With DFT (LDA), we obtain for the (110) surface of L10 MnGa [P4/mmm] (7.6 Å film) a density of states within about 0.2 eV of the Fermi level of 0.823 states/eV per atom, a spin polarisation near the Fermi level of -23.58 % and a largest spin moment on one atom of 3.381 μB.

With DFT-r2SCAN, we obtain for the (100) surface of Fe2Ni3 [C2/m] (3.5 Å film) a work function of 4.60 eV.